tetragonal Ca5TeS4 (#139); r2SCAN; E_form -2.3 eV atom⁻¹
rhombohedral Sc2AsS (#166), (10-14) facet; r2SCAN; E_surf 0.7 J/m2
YScO3 (Pnma); r2SCAN+U+rVV10; V/N 12 Å³ per atom
monoclinic RhSbAs (#14); a fit to the RPA's screening (on r2SCAN's bands); range-separation parameter μ 1.35 Å⁻¹